Computed values

When Ga substituting for Sn (next to 3 S and 3 Se) in SnGe2SSe2 in P3m1 (16.7% Ga) is calculated with r2SCAN meta-GGA, the lattice parameter a is 3.921 Å, the c is 21.43 Å, the average of the 6 shortest interatomic distances from the doping site is 2.974 Å and the relative change in volume per atom is -2.133 %.

When the neutral Zr self-interstitial in ZrTaSn2Se8 in P2/m (36-atom cell, μi = μi(pure element)) is calculated with OFR2 (remark: doubtful: it includes the strain energy of another functional's geometry), the E_f is -2.5 eV.

We ran r2SCAN meta-GGA on IrGeP(110) in Pmn21 (t_film = 10.1 Å) and found that its specific surface energy is 1.4 J m⁻².

When PtAu4Ag in Cmc21 is calculated with HSE06 hybrid DFT, the N(E) within ~0.4 eV of EF is 0.279 states/eV per atom.

When Na3Cu3P2Se2S6 in P1 is calculated with DFT (PBEsol), the electron band mass is 0.27 m0.

We ran r2SCAN meta-GGA on Rb2LiCoCl6(11-20) in P-3m1 (t_film = 10.3 Å) and found that its electron affinity is 5.1 eV.

We ran r2SCAN meta-GGA on Mn substituting for V in alpha-Sr2VO4 in I4/mmm (1 in 5) and found that its N(E) within ~0.4 eV of EF is 0.200 states/eV per atom, its spin polarisation of the electronic states near the Fermi level is 84.92 %, its total spin magnetic moment of the cell is 6.924 μB and its maximum local spin moment is 2.566 μB.

We ran rVV10 on Ta2NbSe6H3 in Cm and found that its V/N is 17 Å³/atom.

When the (001) surface of RbNa2AuO2 in Pnnm (10.1 Å film) is calculated with HSE06 hybrid DFT, the specific surface energy is 0.6 J m⁻².

When YSc2Al3N6 in P2/m is calculated with r2SCAN meta-GGA (remark: doubtful: it includes the strain energy of another functional's geometry), the enthalpy of mixing ΔH_mix from the P2/m end members YSc5N6 and YAl5N6 is 165.1 meV/atom.

When the (010) surface of Sr2CaGa2Ge2 in Immm (6.9 Å film) is calculated with optB88-vdW, the work function φ is 3.5 eV.

When Cu2O3 in Fdd2 is calculated with DFT (PBEsol) (remark: without LO-TO splitting), the maximum zone-center phonon frequency (no LO-TO splitting) is 625 cm⁻¹.